First-principles data

MnFe<sub>2</sub> in P-3m1 by WC → density of states within about 0.2 eV of the Fermi energy 1.161 states/eV per atom, spin polarisation near the Fermi level 53.47 %, largest local spin magnetic moment μ<sub>spin</sub> 2.084 μB
Mg2Cd2ZnHgTe6 in C2, -0.5% biaxial strain in the (100) plane by PBE+D3(BJ) → electron band mass 0.07 m_e
c-boron phosphide by SevenNet-l3i5 (machine-learned potential) → Hill-averaged shear modulus G<sub>H</sub> 54.59 GPa, VRH Young's modulus 144.7 GPa, c<sub>11</sub> 189.6 GPa, c<sub>12</sub> 112.1 GPa, c<sub>44</sub> 68.66 GPa, polycrystalline Poisson's ratio ν (Hill average) 0.325; vs experiment: shear modulus = 136 GPa, Young's modulus = 324 GPa, C11 = 315 GPa (cubic, single crystal, 298 K), C12 = 100 GPa (zincblende, 298 K, Brillouin scattering), C44 = 160 GPa (zincblende, 298 K, Brillouin scattering), Poisson's ratio = 0.19
PbSn<sub>3</sub>O<sub>4</sub>, 2D slab by SCAN (remark: doubtful) → VBM depth below vacuum 4.90 eV